First-principles data

Q: What does transition-state theory on r2SCAN+rVV10 (no better than guessing on published processes) give for the initial uptake of RuO4 after the inhibitor HCOOH (100 Pa; a full layer wherever it stays) on bare TiN(100) versus amorphous SiO2 with 4.1 OH per nm² (precursor at 10 Pa) (remark: this method missed its lab check on sticking probabilities; first steps on ideal surfaces, not a film's selectivity; one patch of a glass that a learned potential made; the slab has a lower form; this approach missed its lab check on selectivity; uptake on SiO2 is rough)?
A: The log₁₀ of the uptake-rate ratio of TiN(100) to SiO2 at 150 °C is 5.3, the log₁₀ of the uptake-rate ratio of TiN(100) to SiO2 at 250 °C is 5.0 and the log₁₀ of the uptake-rate ratio of TiN(100) to SiO2 at 350 °C is 4.4.